Computed values

When an O atom (bonded to 2 In and 1 Zn at 1.86 to 2.06 Å) in reduced-density amorphous InGaZnO4 (ρ = 5.53 g cm⁻³) (pristine, quenched model 8) is calculated with HSE06 on r2SCAN geometries (remark: such values missed their lab check; a learned potential made the glass), the quadrupole coupling C_Q of ¹⁷O is 5.57 MHz.